DFT results

When the (010) surface of FeTeS [P21/c] (8.9 Å film) is calculated with MACE-MPA-0 (machine-learned potential), the surface energy is 0.29 J/m².
When monoclinic NiCuSe2S2(110) surface [P2/m, #10] (5.8 Å film) is calculated with DFT-LDA, the work function Φ is 5.14 eV.